Simulation summary

At the RPBE level, As1 In1 (space group F$\bar{4}$3m, #216) ([210] tensile deformation with full transverse and shear relaxation) shows a true stress at 15% tensile strain of 6.83 GPa, a true stress at 17.5% tensile strain of 7.47 GPa, a true stress at 20% tensile strain of 7.94 GPa, a true stress at 22.5% tensile strain of 8.25 GPa, a true stress at 25% tensile strain of 8.43 GPa and a true stress at 27.5% tensile strain of 8.50 GPa.
According to DFT-r2SCAN, fluorine-doped α-Ga$_{2}$O$_{3}$ (R-3c), 2.08% O-site substitution, 1.3×10²¹ cm⁻³ (neutral dopants arranged periodically, cell fixed to the undoped r2SCAN cell) (remark: not checked against measurements) has a SOC-induced change in E$_{F}$ − E$_{CBM}$ (undoped host, rigid-band approximation, same electron concentration) of 0.000 eV.
At the LAK on r²SCAN geometries level, an In atom (bonded to 5 O; to 6 O without the defect; 3.90 Å from the defect) at an O vacancy holding one H (charge -1; as H on metal; the missing O was bonded to 1 In, 1 Ga and 1 Zn; nearest metals Ga at 1.8 Å, Zn at 1.9 Å, Zn at 2.5 Å, In at 2.7 Å and Ga at 3.6 Å) in amorphous In-Ga-Zn oxide (In:Ga:Zn = 2:1:2) (remark: such values missed their lab check, which had only other elements; a learned potential made the glass; it may ionize in a larger cell; metals trap two of the electrons, and in HSE06 such forms are almost never as stable as charge +1) shows a C_Q(¹¹⁵In) of -180 MHz.
According to DD-PBE0 on HSE06 geometries, a complex of a La-on-Hf substitution and an Y-on-Hf substitution (LaHf–YHf) in Hf1 O4 Si1 (space group I4$_{1}$/amd, #141) (charge 0, spin 1, about C1 symmetry, nucleus: La with 8 O at 2.29 to 2.48 Å, part of the defect, 4.84 Å from the atom with the most spin) (remark: the defect's images may have set the spin's place; the isotropic part lacks core polarization) has an A$_{iso}$(¹³⁹La) of 24.2 MHz and a ¹³⁹La dipolar hyperfine term A$_{dip}$ (A∥ = A$_{iso}$ + 2A_dip) of 15.7 MHz.
At the DFT-r2SCAN level, interstitial W (W$_{i}$) in cubic SrTiO$_{3}$ shows a shortest W–O bond length, q = +3 of 1.94 Å.
At the rev-vdW-DF2 level, the elementary step CH$_{3}$CH$_{2}$OH* → CH$_{3}$CHOH* + H* on F-covered Ru(0001) with 11.8 preadsorbed F atoms per nm² (in-plane cell area 1.02 nm²) shows a C–H distance in the transition state, breaking bond of 1.86 Å, an imaginary frequency of the transition state (magnitude, rigid slab) of 604 cm-1, a net Bader charge of the adsorbate at the transition state of 0.35 e and an E$_{ZPE}$(TS) − E$_{ZPE}$(IS) of -0.15 eV.
According to RPBE on r²SCAN geometries, K diffusing by the vacancy mechanism in W (space group Im$\bar{3}$m, #229) (W-site substitutional–vacancy pair, vacancy also on the W site) (remark: the same calculation in r2SCAN missed its lab check on differences between solutes) has an activation energy of diffusion with equilibrium vacancies of 4.25 eV and an activation energy for diffusion with a frozen-in vacancy concentration of 1.01 eV.
At the dielectric-dependent r²SCAN hybrid on r²SCAN geometries level, Ga-core undissociated 60° dislocation with N on the As site, in As1 Ga1 (space group F$\bar{4}$3m, #216) (Burgers vector 1/2⟨110⟩, line along ⟨110⟩, glide plane (111), core structure: glide set, with a 5/7 ring and a single period, one defect per 16.0 Å of line) (remark: the same calculation in r2SCAN missed its lab check in Si) shows a segregation energy to the dislocation for charge state 0, sign chosen so that positive means attraction of 1.03 eV.